## gas-phase ion-pair formation e⁻ + RhCp(NCMe) → Rh(NCMe)⁺ (rearranged) + Cp⁻ + e⁻, NCMe: acetonitrile
B2GP-PLYP-D3(BJ)//ωB97X-D3(BJ) results
remark: not checked against measurements
thermochemical reaction threshold ΔE(0 K): 7.57 eV

## gas-phase dissociative ionization e⁻ + TaMeCl3 → TaMeCl2 + Cl⁺ + 2 e⁻
CCSD(T)//ωB97X-D3(BJ) results
remark: not checked against measurements; a ground state's spin is unsure
thermochemical reaction threshold ΔE(0 K): 17.48 eV